AgYS2 [P-421m], on the lattice of YAgSe2
functional: GW (G0W0@r2SCAN)
calculated minimum vertical band gap: 2.300 eV

SnSe2 [I-42d], -4.5% uniaxial strain along [110]
functional: vdW-DF2
remark: doubtful: it relaxed to a cell whose proportions differ from the given one's by over 8%
energy relative to the unstrained structure: 5.568 meV/atom
axial stress under uniaxial loading (tensile positive): -0.787 GPa

CuPdHfSi2 [I-4m2]
functional: AM05
ΔE_f: -0.7 eV/atom

Cd2Pb4S3Se3 [C2/m]
functional: PBEsol
Voigt–Reuss–Hill shear modulus: 26.03 GPa
Young's modulus E in the Hill approximation: 68.36 GPa
Voigt-Reuss-Hill Poisson ratio ν_VRH: 0.313
speed of sound (longitudinal, polycrystalline): 3.530 km s⁻¹
speed of sound (shear waves, polycrystal): 1.842 km s⁻¹

Mg5Se2STe2 [Cm]
functional: HSE06
calculated energy gap: 2.6 eV

monoclinic Mo2ZrO8 [C2/c], -2.25% uniaxial strain along [001]
functional: LC-ωPBE
calculated minimum vertical band gap: 9.987 eV

RuCo5 [Cmmm]
functional: r²SCAN
lowest zone-centre optic mode frequency (negative when imaginary): 153.1 1/cm

CuAuSn2Sb2 [P-4m2]
functional: r²SCAN
density: 8.333 g cm⁻³
mean distance to the closest neighbouring atom: 2.853 Å
mean Au–neighbor distance (8 nearest neighbors): 2.929 Å
mean Cu–neighbor distance (8 nearest neighbors): 2.841 Å